With GLLB-SC, we obtain for tetragonal lead titanate [P4mm] (+1.5% uniaxial strain parallel to [110]) a calculated direct band gap of 4.264 eV.